| crystal | space group | case | theory | distance from the Mn atom to its nearest neighbour, As (charge 0) [Å] | displacement of the Mn atom from the lattice site (charge 0) [Å] | distance from the Mn atom to its nearest neighbour, As (charge -1) [Å] | displacement of the Mn atom from the lattice site (charge -1) [Å] |
|---|---|---|---|---|---|---|---|
| Al$_8$SbAs$_7$ | F$\bar{4}$3m | manganese at the aluminum position, ordered-alloy host, Wyckoff position 16e, coordinated by 3 As and 1 Sb (mean bond length 2.49 Å) | DD-RSH-CAM | 2.53 | 0.16 | 2.55 | 0.13 |